DFT results

Calculations on CrNi4 (I4/m) with v2-sregTM yield a theoretical E_gap of 0.00 eV.
With PBEsol, we obtain for the (100) surface of BaCaCuO3 (C2/m) (12.4 Å film) a DOS within ~0.2 eV of EF of 0.113 states/eV per atom.
With M06-SX, we obtain for monoclinic KTlTe5 (Cm, No. 8) a theoretical widest gap in the density of states around EF of 0.786 eV and a theoretical energy gap between occupied and unoccupied states of 0.786 eV.
With PBEsol, we obtain for a (10-11)-oriented surface of rhombohedral Ta3In2Se6 (R32, No. 155) (15.1 Å thick) a WF of 4.11 eV.
With r2SCAN, we obtain for the Ga_In defect in tetragonal Y4Ru3In (P4/mmm, No. 123) (1 out of 4) a substitution energy of -0.29 eV.
With HSE12s, we obtain for the Ta_Ti defect in orthorhombic WTiC2 (Pmm2, No. 25) (1 out of 8) a DOS within ~0.4 eV of EF of 0.425 states/eV per atom.
With MACE-MPA-0 (machine-learned potential), we obtain for tetragonal Ag5Cu4 (I4/mmm, No. 139) (remark: without LO-TO splitting) a highest-frequency Γ mode without LO–TO splitting of 211 cm-1.
Calculations on orthorhombic SrSn2Se3 (Pmc2_1, No. 26) with PET-OMAD-S (machine-learned potential) yield a ΔEf of -0.91 eV atom⁻¹.
With MACE-MPA-0 (machine-learned potential), we obtain for a neutral H vacancy in NaH (Fm-3m) (54-atom cell, H-rich) a defect formation energy of 0.83 eV.
Calculations on the (11-20) surface of Sc5C (R-3m) (8.1 Å film) with r2SCAN yield an average nearest-neighbor distance of 2.655 Å, an extent of the slab's atomic coordinates along the surface normal of 6.529 Å and a separation of the closest pair of atoms of 2.148 Å.
With HISS, we obtain for a (110)-oriented surface of cubic SnPtGe (F-43m, No. 216) (11.0 Å thick) (remark: doubtful: it includes the strain energy of another functional's geometry) an E_surf of 0.78 J/m2.
With r2SCAN, we obtain for monoclinic La6PS5 (C2/m, No. 12) a DOS within ~0.4 eV of EF of 0.496 states/eV per atom.